Calculated properties

r2SCAN gives an O atom (bonded to 1 In, 1 Ga and 1 Zn; 3.77 Å from the defect) at interstitial H (charge -1; as H on metal; nearest metals Zn at 1.8 Å, In at 2.0 Å, Ga at 2.8 Å, Ga at 3.1 Å and In at 3.2 Å) in a-InGaZnO4 (remark: not checked against measurements; a learned potential made the glass; usually not the lowest form at this charge; without the cell's charged background, about 0.2 eV higher per unit of positive charge; with the core hole its sign may differ) an initial-state O 1s binding-energy shift (relative to its element's mean in the defect-free film) of -0.56 eV and an initial-state O 1s binding-energy shift (relative to the same atom without the defect) of 0.05 eV.